First-principles data

At the GGA-PBEsol level, Cd3S2Se [Imm2] shows a computed band gap of 0.76 eV.

At the PBE+D3 level, a neutral lithium antisite on the mercury site (Li(Hg)) in LiHg2Bi [Fm-3m] (32-atom cell, μ_i = μ_i(pure element)) (remark: doubtful: it includes the strain energy of another functional's geometry) shows a defect formation energy of -0.49 eV.

According to GGA-PBE, Sb substituting for Sr in Sr2CoH6 [Fm-3m] (1 in 8) has a lattice constant a of 7.530 Å, a mean distance from the doped site to its 12 nearest neighbours of 2.830 Å and a change in volume per atom of 4.033 %.

According to GGA-PBE, a mercury dopant on an aluminum site (Hg(Al)) in ordered In0.5Ga0.25Al0.25P [P3m1] (1 in every 4 substituted) has a substitution energy of 2.13 eV.

At the GGA-PBEsol level, ferroelectric LiTaO3(11-20) (d_slab = 7.7 Å) shows an ionization energy of 7.02 eV.

According to GGA-PBE, a tungsten dopant on a niobium site (W(Nb)) (4-fold site) in Nb8N5 [Cmmm] (1 in every 16 substituted) has a lattice constant a of 6.129 Å, a lattice constant b of 8.764 Å, a lattice constant c of 6.133 Å, a mean distance from the doped site to its 4 nearest neighbours of 2.138 Å and a change in volume per atom of -0.656 %.

At the GGA-PBE level, the (1 0 0) surface plane of cassiterite (SnO2) (d_slab = 7.2 Å) shows a mean distance to the nearest neighbour of 2.047 Å, a distance between the film's outermost nuclei of 6.968 Å and a shortest distance between two atoms of 2.026 Å.

According to PBE+D3(BJ), a germanium dopant on an antimony site (Ge(Sb)) (site 1 of 5) in ordered Ga0.4Al0.6Sb [Cm] (1 in every 15 substituted) (remark: doubtful: it includes the strain energy of another functional's geometry) has a substitution energy of 0.54 eV.

According to GGA-PBEsol, PtNiSi2 [Pmn21] has a density of states within about 0.4 eV of the Fermi level of 0.282 states/eV per atom.

At the HSE06@PBE level, the (11-20) surface of Cd2SSe [R3m] (8.4 Å film) shows an electron affinity of 4.08 eV.

At the GGA-PBEsol level, a neutral N vacancy (next to 3 In and 3 Sc) in Sc3InN4 [R-3m] (32-atom cell, from the pure elements) shows a defect formation energy of 2.07 eV.

At the PBE+rVV10L level, Hf3Sb(0001) [P63/mmc] (d_slab = 5.1 Å) (remark: doubtful: it includes the strain energy of another functional's geometry) shows a surface energy of 1.43 J/m2.

At the GGA-PBE level, Cd2SnO4(0 1 0) [Pbam] (d_slab = 10.0 Å) shows an ionization energy of 5.92 eV.

According to PET-OMat-S+D3(BJ) (machine-learned potential), a 2D form of SiP2 [Pbam] (2 layers thick) has a cleavage energy of 0.40 J/m2.

According to PET-OMAD-S+D3(BJ) (machine-learned potential), a bromine dopant on a tellurium site (Br(Te)) (site 3 of 9) in Bi2Sb4Te9 [P1] (1 in every 18 substituted) has a substitution energy of -0.62 eV.

According to PBE0@PBE, Au substituting for Ag in AgMg2GaS4 [Pmn21] (1 in 4) has a computed widest gap near the Fermi level of 3.756 eV and a computed gap between filled and empty levels of 3.756 eV.